Q: What does r²SCAN+rVV10//rev-vdW-DF2 give for the reaction Ru(CH2CHCHCH2)(PhEt)* → Ru(cyclo[C(CH2CH2)CHCHCHCHCH])(CH2CHCHCH2)* + H* on Ru(10-15) precovered with 5.9 NH per nm² (1.69 nm² cell, PhEt: ethylbenzene) (remark: the same calculation in rev-vdW-DF2 missed its lab check on clean surfaces' barriers; the layer rearranges into a higher form than its reference, and a lower one may exist; the barrier may be far too high, as the path may not begin at the reactant's lowest pose; the search may have missed a lower arrangement of the layer)?
A: The activation barrier relative to the adsorbed reactant is 0.88 eV.

Task: estimate the optB88-vdW//rev-vdW-DF2 result for the reaction Ir(C2H4)2(Cp)* → Ir(C2H4)(Cp)* + C2H4* on Ir(100) (remark: the same calculation in rev-vdW-DF2 missed its lab check).
Answer: activation barrier relative to the adsorbed reactant 1.33 eV and transition-state energy relative to the gas-phase reactant -0.21 eV